DFT results

formula; symmetry; case; method; remark; result; measured
trigonal HgZnTe2 (mercury zinc telluride); #156; -; HSE06; -; volume 32 Å³/atom; -
D022 TaNi3; I4/mmm; -3.6% biaxial strain in the (001) plane, other dimensions held; BEEF-vdW; without LO-TO splitting; top optical phonon 288 cm-1; -
trigonal Co2Al2Si (cobalt aluminum silicide); #164; -; PBEsol; -; "density of states within about 0.2 eV of the Fermi level 0.610 states/eV per atom; shear modulus (Hill average) 100.3 GPa; Young's modulus (Hill average) 252.0 GPa; elastic constant C11 302.5 GPa; elastic constant C12 136.7 GPa; elastic constant C13 91.08 GPa"; -
tetragonal CaAg2In intermetallic; #123; -; HSE06; doubtful; mean Fermi velocity 9.207 10⁵ m/s; -
PtAu4; I4/m; +0.75% biaxial strain in the (100) plane; PET-OMAD-S (machine-learned potential); -; lowest optical phonon at the zone centre (negative if imaginary) 82.41 cm⁻¹; -
TiMoNi; I4mm; -; SevenNet-0 (machine-learned potential); -; bulk modulus 169 GPa; -
tetragonal TiCd2Sn intermetallic; #123; -; HSE06; -; "elastic constant C13 56.63 GPa; elastic constant C33 126.3 GPa; elastic constant C44 41.69 GPa; Poisson's ratio (Hill average) 0.298; longitudinal speed of sound in a polycrystal 4.139 km/s; transverse speed of sound in a polycrystal 2.220 km/s"; -
hexagonal TiZrSnC (titanium zirconium tin carbide); #187; -; BEEF-vdW; -; density of states within about 0.2 eV of the Fermi level 0.465 states/eV per atom; -
orthorhombic Ni5Al intermetallic; #65; [001] axis strained by -4.5%, remaining dimensions unchanged; MACE-MPA-0 (machine-learned potential); without LO-TO splitting; top optical phonon 341 cm-1; -
NaBeAs; P-6m2; -; r2SCAN; -; "lattice constant a 3.800 Å; lattice constant c 4.549 Å; density 3.121 g/cm³; mean distance to the nearest neighbour 2.516 Å"; NaBeAs (Ni2In type, P63/mmc): density = 3.16 g/cm³ (directly measured density)
tetragonal LiAgGa2Se4 (lithium silver gallium selenide); #82; -; r2SCAN+D3(BJ); -; static permittivity 9; -
Ti5CN4; P-6m2; -; MACE-MPA-0 (machine-learned potential); -; energy of formation -1.2 eV/atom; -